At the r2SCAN+rVV10 level, wurtzite Ga0.75Sc0.25N doped with 4.17% B on the cation sites (cell and ions relaxed to zero stress, single Ga34Sc12B2N48 SQS cell) shows a mean BEC of N perpendicular to c of -2.76 e and a Z*_33(N), mean, with axis 3 along c of -2.91 e.
According to r2SCAN+rVV10, calcium- and zirconium-codoped wurtzite AlN, with 16.7% and 16.7% of cation sites occupied, respectively ((0001) growth plane, -2% biaxial strain, disorder represented by a single quasi-random Al32Ca8Zr8N48 supercell) has a mean BEC of N perpendicular to c of -2.76 e and a Z*_33(N), mean, with axis 3 along c of -2.85 e.
According to r2SCAN+rVV10, zinc- and titanium-codoped wurtzite AlN, with 16.7% and 16.7% of cation sites occupied, respectively ((0001) growth plane, -1% biaxial strain, disorder represented by a single quasi-random Al32Zn8Ti8N48 supercell) has a mean BEC of N perpendicular to c of -2.67 e and a Z*_33(N), mean, with axis 3 along c of -2.83 e.
According to r2SCAN+rVV10, magnesium- and hafnium-codoped wurtzite GaN, with 16.7% and 16.7% of cation sites occupied, respectively (cell and ions relaxed to zero stress, single Ga32Mg8Hf8N48 SQS cell) has a mean BEC of N perpendicular to c of -2.69 e and a Z*_33(N), mean, with axis 3 along c of -2.87 e.
At the r2SCAN+rVV10 level, wurtzite Al0.75Sc0.25N doped with 8.33% Y on the cation sites ((0001) growth plane, +1% biaxial strain, disorder represented by a single quasi-random Al32Sc12Y4N48 supercell) shows a mean BEC of N perpendicular to c of -2.77 e and a Z*_33(N), mean, with axis 3 along c of -2.95 e.
At the r2SCAN+rVV10 level, wurtzite AlN with Mg on 8.33% of the cation sites and Ti on 8.33% of the cation sites ((0001) film at +3% biaxial strain, one quasi-random Al40Mg4Ti4N48 cell) shows a mean BEC of N perpendicular to c of -2.59 e and a Z*_33(N), mean, with axis 3 along c of -2.85 e.
At the r2SCAN+rVV10 level, calcium- and tantalum-codoped wurtzite GaN, with 4.17% and 2.08% of cation sites occupied, respectively (cell and ions relaxed to zero stress, single Ga45Ca2TaN48 SQS cell) shows a mean BEC of N perpendicular to c of -2.66 e and a Z*_33(N), mean, with axis 3 along c of -2.80 e.
At the r2SCAN+rVV10 level, magnesium- and tantalum-codoped wurtzite AlN, with 25% and 12.5% of cation sites occupied, respectively ((0001) growth plane, +1% biaxial strain, disorder represented by a single quasi-random Al30Mg12Ta6N48 supercell) shows a mean BEC of N perpendicular to c of -2.57 e and a Z*_33(N), mean, with axis 3 along c of -2.80 e.
According to r2SCAN+rVV10, wurtzite AlN with Mg on 8.33% of the cation sites and Si on 8.33% of the cation sites ((0001) film at -2% biaxial strain, one quasi-random Al40Mg4Si4N48 cell) has a mean BEC of N perpendicular to c of -2.52 e and a Z*_33(N), mean, with axis 3 along c of -2.66 e.
At the r2SCAN+rVV10 level, wurtzite Al0.75Sc0.25N with La on 12.5% of the cation sites (stress-free, one quasi-random Al30Sc12La6N48 cell) shows a mean BEC of N perpendicular to c of -2.91 e and a Z*_33(N), mean, with axis 3 along c of -3.05 e.
At the r2SCAN+rVV10 level, wurtzite GaN with Be on 12.5% of the cation sites and Sn on 12.5% of the cation sites (stress-free, one quasi-random Ga36Be6Sn6N48 cell) shows a mean BEC of N perpendicular to c of -2.62 e and a Z*_33(N), mean, with axis 3 along c of -2.77 e.
At the r2SCAN+rVV10 level, strontium- and zirconium-codoped wurtzite GaN, with 25% and 25% of cation sites occupied, respectively (cell and ions relaxed to zero stress, single Ga24Sr12Zr12N48 SQS cell) shows a mean BEC of N perpendicular to c of -2.95 e and a Z*_33(N), mean, with axis 3 along c of -3.02 e.